DFT results

Task: estimate the transition-state theory on ωB97M-V//r²SCAN+rVV10 result for the reaction O-H* + SiMe3Cl → O-SiMe3* + HCl (first ligand exchange) on α-cristobalite SiO<sub>2</sub>(101) terminated by 4.9 non-geminal single silanol groups per nm² (1.63 nm² cell) (remark: r2SCAN+rVV10 missed its lab check on barriers).
Answer: log10 of the rate of crossing the barrier in s⁻¹ (from the gas at 1 Torr, per free site, 100 °C) -7.1, log10 of the rate of crossing the barrier in s⁻¹ (from the gas at 1 Torr, per free site, 200 °C) -5.6, log10 of the rate of crossing the barrier in s⁻¹ (from the gas at 1 Torr, per free site, 300 °C) -4.5, log10 of the rate of crossing the barrier in s⁻¹ (from the gas at 1 Torr, per free site, 400 °C) -3.8, log10 of the rate constant of crossing the barrier in s⁻¹ (from the adsorbed state, 100 °C) -2.6 and log10 of the rate constant of crossing the barrier in s⁻¹ (from the adsorbed state, 200 °C) 0.4

Task: estimate the transition-state theory on r²SCAN+rVV10 result for the etch step (*Si)GeH2(OH) + HF(g) → *SiH + GeH2F(OH)(g) (HF breaking the last Ge-Si back bond) on Si(111) with one H on each top Si atom (1.15 nm² cell) (remark: this method missed its lab check on barriers).
Answer: log10 of the rate of crossing the barrier in s⁻¹ (from the gas at 1 Torr, per free site, 25 °C) -19.6, log10 of the rate of crossing the barrier in s⁻¹ (from the gas at 1 Torr, per free site, 250 °C) -10.0, log10 of the rate of crossing the barrier in s⁻¹ (from the gas at 1 Torr, per free site, 600 °C) -4.9, log10 of the rate constant of crossing the barrier in s⁻¹ (from the adsorbed state, 25 °C) -18.2, log10 of the rate constant of crossing the barrier in s⁻¹ (from the adsorbed state, 250 °C) -5.0 and log10 of the rate constant of crossing the barrier in s⁻¹ (from the adsorbed state, 600 °C) 2.0